DFT results

amorphous InGaZnO4 (cooled at 270 K/ps), O atom (bonded to 2 In, 1 Ga and 1 Zn at 1.84 to 2.35 Å), defect-free, quenched sample 4
functional: r2SCAN with semicore states
remark: such values missed their lab check; a learned potential made the glass
nuclear quadrupole coupling constant C_Q of ¹⁷O: -1.78 MHz